Crystal  Space group  Theory  Result
Ba2Ti5O9  Pmm2, #25  r2SCAN+U shifted to the HSE06 gap  refractive index at 589 nm (along a) 2.15; refractive index at 589 nm (along b) 1.55; refractive index at 589 nm (along c) 2.42
ScCrRu2C  P4/mmm, #123  r²SCAN  mean Bader charge (Sc) 1.56 e; mean Bader charge (Cr) 0.73 e; mean Bader charge (Ru) -0.49 e; mean Bader charge (C) -1.32 e
Li3La2PuSe6  C2/m, #12  r2SCAN+rVV10  energy of formation -1.88 eV per atom
Ta2ZnGa2Al3  P-4m2, #115  r²SCAN  permittivity at 633 nm (ε1) 15; permittivity at 633 nm (ε2) 18
CuAuSb3  P-6c2, #188  r²SCAN  absorption of a small sphere in water (400 to 700 nm) 13 μm²/μm³; absorption of a small sphere in water (700 to 1350 nm) 1.9 μm²/μm³
HfRh6Sb  P4/mmm, #123  r²SCAN  states at Fermi level with spin-orbit coupling 0.57 per eV per atom
Ni5Si3  C2/c, #15  r²SCAN  nearest neighbours (Ni–Si) 2.26 Å
CaLa5Bi6  C2/m, #12  r2SCAN+rVV10  elastic constant (C46) 17.4 GPa